Formula	System	Functional	Remark	a_iso(⁶⁷Zn) [MHz]	b(⁶⁷Zn) (hyperfine convention A∥ = a + 2b) [MHz]
zinc blende GaP	(O_P + Zn_Ga) complex, charge -1, spin 1/2, about Cs symmetry, nucleus: Zn with 1 O at 2.12 Å and 3 P at 2.38 to 2.40 Å, part of the defect, 3.61 Å from the atom with the most spin	DD-PBE0 on HSE06 geometries	this charge is never the stable one; rough, as it's sensitive to the k-mesh; the isotropic part lacks core polarization	3.07	0.90